DFT-PBE predicts that RbSrLaTeO6 (space group #216) (at 4.5 GPa) has a unit-cell parameter a of 8.519 Å, a ρ of 5.754 g/cm^3, a mean nearest-neighbor separation of 2.193 Å, a shortest center-to-vertex distance in the Sr coordination polyhedron of 3.018 Å, a largest Sr–ligand distance in the first coordination shell of 3.018 Å and a ΔV/V_0 of -3.563 %. rev-vdW-DF2 predicts that Ge2SSe (space group #31) (-0.8% biaxial strain parallel to (010)) has a hole effective mass m_h* harmonically averaged over directions of 0.272 mₑ, a ΔE vs. the undeformed cell of 1.017 meV per atom and an average in-plane stress (tensile positive) of -0.819 GPa.